{"formula": "tetragonal La3Ag2Zn(110) surface", "sg": "P4/mmm, #123", "case": "film 10.6 angstroms in thickness", "xc": "r²SCAN", "average DOS within approximately ±0.2 eV of the Fermi level [states/eV per atom]": 0.985}